Calculated properties

## monoclinic MgCuSTe (Cc, no. 9)
TM results
calculated Eg: 0.0 eV

## hexagonal Au₃Ag₂In₃ (P6₃/mcm, no. 193), (10-11) face, 11.0 Å film
WC results
calculated Eg: 0.0 eV

## rhombohedral Cu₂SnCl₆ (R3, no. 146)
r2SCAN+rVV10 results
remark: doubtful: it includes the strain energy of another functional's geometry
E_form: -0.9 eV/atom

## orthorhombic CaTi₂O₄ (Cmcm, no. 63), point defect Ag_Ca, 1 in 6
LDA results
remark: doubtful: it includes the strain energy of another functional's geometry
energy of substitution: 4.7 eV

## CuSbS (Pnma), (010) surface, 5.9 Å film
SOGGA results
E_vac − E_CBM: 4.4 eV

## monoclinic Ti₄Ta₄W₃ (C2/m, no. 12)
PBEsol results
θD from the mean sound velocity: 297.3 K

## tetragonal Hf₂Zr₂MoWIr₂ (P-4m2, no. 115)
PET-MAD-S 1.6 (machine-learned potential) results
volume: 18 Å3/atom

## orthorhombic Ba₂MnS₃ (Pnma, no. 62), point defect Al_Mn, 25% Al
r²SCAN results
remark: not the ground state; doubtful: the moment doesn't fit the electron count, so bands are partly filled on this k-mesh
net magnetic moment of the simulation cell (spin only): 14.4 Bohr magnetons
largest local spin magnetic moment μ_spin: 4.257 Bohr magnetons